DFT results

PbSiCSn (space group #160) / DFT-PBE / electronic DOS in a window of about ±0.2 eV centered on the Fermi energy: 0.288 states/eV per atom
AuSbAsCl (space group #160) / PET-MAD-S 1.6 (machine-learned potential) (remark: without LO-TO splitting) / maximum zone-center phonon frequency (no LO-TO splitting): 200 1/cm